First-principles data

According to PBEsol, the band of the antisymmetric N-H stretch of weakly hydrogen-bonded NH2 bonded to Hf and Si (one mode per cell) at the reacting site after the step N-H* + HfCl4 → N-HfCl3* + HCl on SiO₂(101) (α-cristobalite, 4.9 NH₂/nm²) (1.6 nm² cell) (remark: not checked against measurements; one of several forms of this termination; the product may have lower forms) has an infrared intensity I⊥ (per cell, field perpendicular to the surface plane) of 8.5 km/mol.